First-principles data

RPBE//r2SCAN+rVV10 gives the reaction Si-H* + InMe3 → Si-InMe2* + CH4 (ligand exchange on a hydrogen-ended surface) on H-passivated Si(110) with a single H on every outermost Si atom (1.25 nm² cell) (remark: not checked against measurements) an energy of adsorption of the unreacted species (exothermic taken as negative) of 0.22 eV, a net energy change from isolated reactants to isolated products of -0.71 eV, a reaction energy from isolated reactants to adsorbed products (before desorption) of -0.63 eV and a desorption energy E_des of the gaseous product of -0.08 eV.